compound & space group & system & functional & remark & result \\
\hline
HgBrI & Cmc21 & at 1 GPa & SG4 & - & E$_{onset}$ (α = 10 μm⁻¹) 2.723 eV; R(589 nm) 21.43 %; real refractive index (589 nm) 2.724; 589 nm extinction coefficient 0.019; real refractive index (193 nm) 1.635; 193 nm extinction coefficient 1.789 \\
PdZn4 & Immm & on the lattice of PdCu4 & r2SCAN meta-GGA & - & bulk modulus B$_0$ 225 GPa \\
Nb$_5$MoSn$_2$ & P$\bar{4}$m2 & - & PET-OMat-S (machine-learned potential) & without LO-TO splitting & highest Γ-point phonon frequency 204 cm⁻¹ \\
ScPtNiGe2 & I-4m2 & - & GGA-PBEsol & - & electronic density of states near the Fermi level (within about 0.2 eV) 0.771 states/eV per atom \\
In$_2$GaAlN$_4$ & Imm2 & (001) biaxial strain, ε$_∥$ = +2%, ε$_⊥$ = 0 & GGA-PBEsol & doubtful: the gap is so narrow that the bands may be inverted & hole effective mass m$_h$* harmonically averaged over directions 0.739 m₀ \\
alpha-TiAu & - & (110) biaxial strain, ε = +1.5% & r2SCAN meta-GGA & - & relative change in the (110) interplanar spacing -0.994 % \\
Nb$_5$Pd & Cmmm & - & r2SCAN meta-GGA & - & average volume per atom 17 Å3/atom \\
Hf$_3$V$_2$In$_3$ & Immm & - & r2SCAN meta-GGA & - & average volume per atom 19 Å3/atom \\